Computed values

According to DFT (LDA), the ZrTiCoPd (110) surface (P4mm, No. 99) (8.3 Å thin film) has a calculated band gap of 0.00 eV.

At the HSE06@PBE level, the Mg2SSe (100) surface (Pmmn, No. 59) (9.4 Å thin film) shows a calculated band gap of 2.08 eV.

According to DFT-PBEsol, ScFe4Ga (F-43m, No. 216) has a DOS within ~0.4 eV of E_F of 0.843 states/eV per atom, a spin polarization P close to the Fermi level of -7.22 % and a largest atomic spin magnetic moment of 1.653 μB.

According to DFT-PBEsol, the (0001) surface of NpBr3 (P63/m) (6.5 Å film) (remark: doubtful: the run may have ended in a false, metastable or unconverged electronic or spin state) has a calculated band gap of 0.00 eV.

According to r2SCAN+D3(BJ), Bi2Sb2STe5 (Cm, No. 8) has an E_f of -0.23 eV/atom.

According to hybrid DFT (HSE06), a (110) film of MgSc3Ir2 (around 9 Å in thickness, indices relative to the ordered structure's axes, outermost Ir exchanged for Ni) (remark: doubtful: this k-mesh is coarse for a metal) has an electron work function of 3.58 eV.

According to MACE-MPA-0 (machine-learned potential), SrTaNiAs2 (F222, No. 22) has an atomic volume of 21.3 Å³ per atom.

According to r2SCAN+SOC, the (001) surface of RbSrCl3 (Pnma) (15.2 Å film) has an ionization potential (IP) of 7.06 eV.

According to HSE12s, the pseudobrookite Sc2TiO5 (001) surface (10.0 Å thin film) has an electron affinity of 3.09 eV.

According to DFT-PBEsol, the Mg2Sn2GeO8 (100) surface (C2/m, No. 12) (5.0 Å thin film) has a specific surface energy of 0.60 J m-2.

According to DFT (r2SCAN), an Al-on-B substitution in CaB12Sn (Fm-3m, No. 225) (1/48 substitution) has an a-axis lattice constant of 8.411 angstrom, an avg. dopant–NN distance (5 neighbors) of 2.060 angstrom and an atomic volume change ΔΩ/Ω_0 of 2.830 %.

At the optPBE-vdW level, a Sn-on-Sb substitution (site 6 of 7) in In2Al6AsSb7 (P3m1, No. 156) (1/28 substitution) (remark: doubtful: the moment doesn't fit the electron count, so bands are partly filled on this k-mesh) shows a net spin magnetization integrated over the cell of 0.550 μB and a largest atomic spin magnetic moment of 0.060 μB.

According to MS2, Ir2Bi2TeS (P21, No. 4) (remark: doubtful: it includes the strain energy of another functional's geometry) has an E_f of -0.19 eV/atom.

According to DFT (r2SCAN), the V5MoMn4 (110) surface (P4/mmm, No. 123) (8.1 Å thin film) has a specific surface energy of 3.20 J m-2.

According to hybrid DFT (HSE06), MgCd2S2Te (P3m1) has an E_f of -0.89 eV/atom.

According to hybrid DFT (HSE06), the RuRhNi2 (100) surface (I-4m2, No. 119) (3.6 Å thin film) (remark: doubtful: it includes the strain energy of another functional's geometry) has a specific surface energy of 2.61 J m-2.

At the MS0 level, a neutral Zn vacancy (next to 3 Se and 1 Te) in Cd4Zn2Se5Te (Cm) (36-atom cell) (remark: doubtful: the moment doesn't fit the electron count, so bands are partly filled on this k-mesh) shows a net spin magnetization integrated over the cell of 1.066 μB and a largest atomic spin magnetic moment of 0.285 μB.

According to HISS, the Lu2TlF7 (100) surface (Cmmm, No. 65) (3.4 Å thin film) has a calculated band gap of 7.35 eV.

According to DFT (LDA), Zr substituting for Au in Pd2Au (I4/mmm) (1 in 9) (remark: doubtful: it includes the strain energy of another functional's geometry) has a ΔE_sub of -3.80 eV.

At the DFT (r2SCAN) level, Ru7Rh (P-6m2, No. 187) shows an a-axis lattice constant of 2.706 angstrom and a cell length c of 17.13 angstrom.

According to hybrid DFT (HSE06), In3GaAs2Sb2 (C2/m) has a DOS within ~0.2 eV of E_F of 0.372 states/eV per atom.

According to DFT-PBEsol, a neutral C interstitial in W3Ge (Pm-3n) (32-atom cell) has a DOS within ~0.4 eV of E_F of 0.479 states/eV per atom.

According to r2SCAN+SOC, the (001) surface of CuGaOS (P21/c) (14.7 Å film) (remark: doubtful: it includes the strain energy of another functional's geometry) has a specific surface energy of 0.69 J m-2.

At the optB88-vdW level, the LaZnRhGe2 (100) surface (I-4m2, No. 119) (6.2 Å thin film) shows a DOS within ~0.2 eV of E_F of 0.672 states/eV per atom.